Crystal; Symmetry; System; Functional; Remark; Result
HfPbGe₂O₈; Pmmm, orthorhombic; -; r²SCAN; -; frequency of the lowest Γ-point optical mode (negative values denote imaginary frequencies) 73.12 cm⁻¹
LaHfPt₂Ge₂; P-3m1, trigonal; -; PBEsol; -; frequency of the lowest Γ-point optical mode (negative values denote imaginary frequencies) -36.63 cm⁻¹
nitrosyl fluoride; P2₁2₁2₁, orthorhombic; at 4.5 GPa; PET-OMat-S+D3(BJ) (machine-learned potential); doubtful: it relaxed to a cell whose proportions differ from the given one's by over 8%; frequency of the lowest Γ-point optical mode (negative values denote imaginary frequencies) 64.05 cm⁻¹
FrTl₂NbS₄; I-42m, tetragonal; -1.6% uniaxial deformation along [110]; PBEsol; -; "frequency of the lowest Γ-point optical mode (negative values denote imaginary frequencies) 24.57 cm⁻¹; average high-frequency dielectric constant 5.849; direction-averaged n(0) 2.418"
rhombohedral trinickel carbide; -; -; MACE-MPA-0 (machine-learned potential); -; frequency of the lowest Γ-point optical mode (negative values denote imaginary frequencies) 119.7 cm⁻¹
ScPdNi₄; F-43m, cubic; +3% uniaxial deformation along [110]; PBEsol; -; frequency of the lowest Γ-point optical mode (negative values denote imaginary frequencies) 113.3 cm⁻¹
Sr₂ZnO₂Br₂; C2/m, monoclinic; (100) in-plane biaxial strain of -1%; r²SCAN; -; "frequency of the lowest Γ-point optical mode (negative values denote imaginary frequencies) 63.29 cm⁻¹; average high-frequency dielectric constant 3.525; direction-averaged n(0) 1.878"
Cu₂CdGeS₂Te₂; Fmm2, orthorhombic; -; PBEsol; -; "frequency of the lowest Γ-point optical mode (negative values denote imaginary frequencies) 42.55 cm⁻¹; average lattice thermal conductivity at 300 K 2.948 W/(m K); directionally averaged lattice thermal conductivity at 300 K without isotope scattering 2.979 W/(m K)"
Rb2AuCuSe2; C2/m; +2% uniaxial strain along [001], other dimensions held; PBEsol; -; "frequency of the lowest Γ-point optical mode (negative values denote imaginary frequencies) 23.76 cm⁻¹; average high-frequency dielectric constant 4.945; direction-averaged n(0) 2.224"
Ba₂Sr₃Pd; Immm, orthorhombic; (001) in-plane biaxial strain of -2.4%; r²SCAN; -; frequency of the lowest Γ-point optical mode (negative values denote imaginary frequencies) 29.95 cm⁻¹
baria; P4₂/mnm, tetragonal; -; r²SCAN; -; frequency of the lowest Γ-point optical mode (negative values denote imaginary frequencies) 28.55 cm⁻¹
CdZn4S3Te2; R3m; -; PET-OMAD-S (machine-learned potential); -; frequency of the lowest Γ-point optical mode (negative values denote imaginary frequencies) 24.16 cm⁻¹
Cd2AsI; I-42d; at 3 GPa; HSE06; -; frequency of the lowest Γ-point optical mode (negative values denote imaginary frequencies) 21.64 cm⁻¹
Sr₄SnTe₅; I4/mmm, tetragonal; -1.5% uniaxial deformation along [001]; r²SCAN; -; frequency of the lowest Γ-point optical mode (negative values denote imaginary frequencies) -72.15 cm⁻¹
YGaCO; R-3m, rhombohedral; -1.5% uniaxial deformation along [1-100]; r²SCAN; -; "frequency of the lowest Γ-point optical mode (negative values denote imaginary frequencies) 91.39 cm⁻¹; average high-frequency dielectric constant 7.492; direction-averaged n(0) 2.737"
Zn₂CdHgS₃Se; Amm2, orthorhombic; +2.25% biaxial strain parallel to (100), zero out-of-plane strain; PBEsol; -; frequency of the lowest Γ-point optical mode (negative values denote imaginary frequencies) 32.11 cm⁻¹
In₃AlN₃Sb; P3m1, trigonal; lattice parameters set to In₃AlN₃As values; PBEsol; -; frequency of the lowest Γ-point optical mode (negative values denote imaginary frequencies) 30.44 cm⁻¹
Sr2ScBiO6; R-3; on the lattice of Ba2ScBiO6; HSE06; -; frequency of the lowest Γ-point optical mode (negative values denote imaginary frequencies) -28.69 cm⁻¹
ZrNi₂Cu; I4/mmm, tetragonal; -; MACE-MPA-0 (machine-learned potential); -; frequency of the lowest Γ-point optical mode (negative values denote imaginary frequencies) 128.5 cm⁻¹
InBSb₂; P-4m2, tetragonal; -2% uniaxial deformation along [100]; PBEsol; -; frequency of the lowest Γ-point optical mode (negative values denote imaginary frequencies) 21.82 cm⁻¹
In4GaN2Sb3; R3m; -; r²SCAN; -; frequency of the lowest Γ-point optical mode (negative values denote imaginary frequencies) 22.80 cm⁻¹
C15 HfV₂; -; -; HSE06; -; frequency of the lowest Γ-point optical mode (negative values denote imaginary frequencies) -221.2 cm⁻¹
NaPbSb; F-43m, cubic; -; BEEF-vdW; -; frequency of the lowest Γ-point optical mode (negative values denote imaginary frequencies) 87.08 cm⁻¹
Hg4ZnSe2Te3; R3m; -2% biaxial strain in the (11-20) plane; r²SCAN; -; frequency of the lowest Γ-point optical mode (negative values denote imaginary frequencies) 14.36 cm⁻¹